First-principles data

[HSE06] Rb₃HCl₂ (P-3m1), (11-20) facet, 9.0 Å thick: EA = 0.87 eV
[HSE06] Cs5CuAs2 (R-3m), Rb substituting for Cs (14-fold site), 1 in 20: unit-cell edge length a = 6.252 Å, lattice parameter c = 28.12 Å, average distance from the dopant site to its 14 nearest neighbors = 4.046 Å, change in average atomic volume = -0.349 %
[MACE-MPA-0 (machine-learned potential)] Ir₂Rh (I4/mmm), (100) facet, 4.0 Å thick: surface energy per unit area = 2.77 J/m²
[SevenNet-l3i5 (machine-learned potential)] V₂Cr₃MoMn₆ (I4mm): B0 = 284 GPa
[r2SCAN] MoRu₃Ge₄ (R3): average DOS within approximately ±0.4 eV of the Fermi level = 0.602 states/eV per atom, mixing energy relative to RuGe and MoGe in the P213 structure = 29.00 meV atom⁻¹
[PBEsol] Ti₃GaN (P4/mbm): lowest optical-branch frequency at the BZ center (negative for an imaginary mode) = 86.24 cm⁻¹
[LDA] TiSe₃ (P2₁/m), Te_Se center (site 3 of 3), site fraction 1/24 (remark: doubtful: it includes the strain energy of another functional's geometry): ΔE_sub = 0.66 eV
[HSE06] Li₃Tl₂Br₅ (C2/m), (010) facet, 8.3 Å thick: IP = 6.90 eV
[PBEsol] TiCrC (P-62m), B_C center (9-fold site), site fraction 1/9 (remark: doubtful: the average over energy may be far from the value at the Fermi level itself, and can even change the other way): average DOS within approximately ±0.4 eV of the Fermi level = 0.664 states/eV per atom
[r2SCAN] Be₃ZnO₄ (I-42m), (100) facet, 8.0 Å thick: IP = 6.98 eV
[PBEsol+DMFT] BaPd5 (P6/mmm): largest paramagnetic-state d-shell local moment at long times = 0.082 μB, instantaneous d-shell moment (maximum over sites) = 0.623 μB
[MACE-MPA-0 (machine-learned potential)] Zr4TiMn7V4 (I4mm): B0 = 122 GPa
[HSE06] BaSi₂ (P4₃32), Ti_Ba center, site fraction 1/8: calculated max. energy gap near EF = 0.528 eV, calculated E_LUMO − E_HOMO = 0.528 eV, total spin moment per cell = 2 μB, maximum atom-resolved spin moment = 1.539 μB [measured: undoped BaSi2 (orthorhombic): band gap = 1.3 eV (polycrystal, resistivity vs temperature)]
[LDA] wurtzite GaP (P63mc), Ca substituting for Ga, 1 in 18 (remark: doubtful): total spin moment per cell = 0.195 μB, maximum atom-resolved spin moment = 0.033 μB
[r2SCAN] Ti₃MoWRh (I4/mmm): average DOS within approximately ±0.4 eV of the Fermi level = 0.966 states/eV per atom, mixing energy relative to Ti₃Mo₂Rh and Ti₃W₂Rh in the P4/mmm structure = 1.827 meV atom⁻¹
[PBEsol] Zr₂Co₆B (Fm-3m), Cu_Co center, site fraction 1/24: ΔE_sub = 0.35 eV